DFT results

Crystal, Space group, Functional, Atomic volume [Å3/atom]
Bi2Ba3S7, No. 12, r²SCAN+rVV10, 28.9
Ga3Sc3Si, No. 44, r2SCAN, 18.9
Zn4LaCa, No. 71, r2SCAN, 22.3
NpBaKO4, No. 107, r²SCAN+U, 18.3
ZnLa3N, No. 221, r²SCAN+rVV10, 25.9
HgTl4Cl6, No. 128, r²SCAN+rVV10, 27.8
Sc3NaRb2F12, No. 166, r2SCAN, 17.9
PdY4Ge3, No. 25, r2SCAN, 22.9
InAu3Mg2, No. 123, r2SCAN, 18.4
Ta2GeC, P63/mmc, r2SCAN, 14.1
AlPt6V, No. 123, r2SCAN, 14.7
Ti2TeSe6, No. 12, r²SCAN+rVV10, 24.7